First-principles data

According to r2SCAN meta-GGA, GaScN<sub>2</sub> (Cm) has an average of the 6 shortest interatomic distances from the Ga site of 2.172 Å.